{"compound": "PdO2", "space_group": "Pbcn", "system": "wavelength: 248", "method": "hybrid DFT (HSE06)", "n(248 nm, HSE06)": 2.78, "HSE06 birefringence at 248 nm": 0.309}